DFT results

PET-OMat-S (machine-learned potential) run on Pt2Si (P31m), Al substituting for Pt (11-fold site), 1 in 18 (remark: doubtful: the cell's symmetry or starting geometry may have kept it from a lower structure) finished: substitution energy = -0.15 eV